SrCu2Si2 (space group I4/mmm), (100) top surface, current along [010], single crystal with fully diffuse surfaces by r2SCAN + a Boltzmann size-effect model (remark: not checked against measurements; its bulk resistivity comes from a calculation that missed its lab check) -> film resistivity ρ at t = 5 nm, T = 295 K 25.5 μΩ cm, film resistivity ρ at t = 10 nm, T = 295 K 18.7 μΩ cm, film resistivity ρ at t = 20 nm, T = 295 K 15.0 μΩ cm
gas-phase atomization of PtF to Pt + F by r2SCAN-D4//ωB97X-D3(BJ) (remark: not checked against measurements; a ground state's spin is unsure) -> bond cleavage energy at 0 K 3.61 eV
bare Si(100), with buckled dimers (p(2×2)), surface Si atom (bonded to 3 Si, and to S of the adsorbate; 0.5 Å below the adsorbate-free surface's top heavy atom) beside intact adsorbed BuSH, coverage 0.85 per nm² by r2SCAN on r2SCAN+rVV10 geometries -> Bader charge on Si in the ground state 0.02 e, QTAIM charge of Si in the presence of the core hole, including the hole's charge -0.78 e
Pca2_1 ZrO2 (100) slab in vacuum (6 cation layers), polar axis c, with 1 × (3 O replaced by 2 N) on each face per 26 Å² cell by HSE06 on r2SCAN+rVV10 geometries (remark: not checked against measurements; the k-mesh can miss a band edge) -> IP (surface with the higher vacuum level) 6.75 eV, ionization energy (IE) on the side with the lower vacuum energy 6.71 eV, higher-vacuum-level-side electron affinity 2.79 eV, χ (surface with lower E_vac) 2.75 eV, calculated band gap (counting any surface states) 3.96 eV
electron-attachment-induced OH loss from gas-phase SbO2(OH) giving SbO2⁻ by ωB97M-V//ωB97X-D3(BJ) (remark: not checked against measurements) -> thermodynamic threshold energy at 0 K -0.76 eV
dissociative attachment process e + RuClBr3 → Cl + RuBr3⁻ in the gas phase by ωB97M-V//ωB97X-D3(BJ) (remark: not checked against measurements) -> thermodynamic threshold energy at 0 K -1.49 eV
dissociation of adsorbed cyclo[CH(SiCl3)CHCHCHCH] into cyclo[CH(SiCl2)CHCHCHCH]* and Cl* on Ni/Si-terminated NiSi(111) by harmonic transition-state theory on r2SCAN+rVV10//rev-vdW-DF2 (remark: the same calculation in rev-vdW-DF2 missed its lab check on barriers) -> log10(k_1/s⁻¹), forward step, T = 200 °C -0.4, log10(k_1/s⁻¹), forward step, T = 300 °C 1.9, log10(k_1/s⁻¹), forward step, T = 400 °C 3.6, log10 of the reverse rate coefficient in s⁻¹ per surface site at 300 °C, for unit coverages of the reacting species -9.1, base-10 logarithm of the reactive sticking coefficient at 300 °C 0.0
abstraction reaction NbCl5 + SiCl3 → NbCl4 + SiCl4 in the gas phase by r2SCAN-D4//ωB97X-D3(BJ) (remark: the same calculation in ωB97M-V missed its lab check on transition metals' reaction enthalpies) -> enthalpy of reaction at 298 K -137.3 kJ mol⁻¹
aqueous conversion of [Cu(C3H2O4)(OH)]²⁻ (T-shaped, singlet, ligand bound by 2 carboxyl O) to [Cu(C3H2O4)(OH)]²⁻ (linear, singlet, ligand bound by 1 carboxyl O), ligand, in any protonation state: malonate by PBE0-D3(BJ)/SMD//B3LYP-D4 with no outer waters (remark: not checked against measurements) -> standard ΔG at 25 °C -10.6 kJ mol⁻¹
hydroxylated monoclinic HfO2(-111), with 2.3 terminal OH and 2.3 bridging OH per nm², surface Hf atom (bonded to 6 O, and to O of the adsorbate; 1.6 Å below the adsorbate-free surface's top heavy atom; one of 3 alike) beside intact adsorbed W(CO)6, coverage 0.76 per nm² by r2SCAN on r2SCAN+rVV10 geometries (remark: a bond of the surface opens) -> Bader charge on Hf in the ground state 2.66 e, QTAIM charge of Hf in the presence of the core hole, including the hole's charge 2.78 e, initial-state Hf 4f7/2 CLS range over like atoms (max − min) 0.14 eV
Ru(0001) with a quarter monolayer of atomic oxygen adsorbed at hcp hollows in a (2×2) arrangement, Si atom (bonded to 3 H, and to 3 Ru of the surface) of intact adsorbed SiH3, coverage 0.99 per nm² by r2SCAN on r2SCAN+rVV10 geometries (remark: at best metastable, as a reacted form is lower) -> Bader charge on Si in the ground state 1.90 e, QTAIM charge of Si in the presence of the core hole, including the hole's charge 0.88 e, extra electrons in the adsorbate's Bader volumes with the core hole relative to the ground state (overestimate of charge transfer) 1.11
splitting of surface-bound NH3 into surface-bound NH2 and one hydrogen adatom on iridium (111) precovered with methylcyclopentadienyl at an areal density of 1.9 nm⁻², 1.61 nm² cell by r2SCAN+rVV10//rev-vdW-DF2 (remark: the same calculation in rev-vdW-DF2 missed its lab check on clean surfaces' barriers) -> activation energy (E_a) relative to the adsorbed reactant state 1.09 eV, reverse E_a relative to isolated adsorbed products 0.96 eV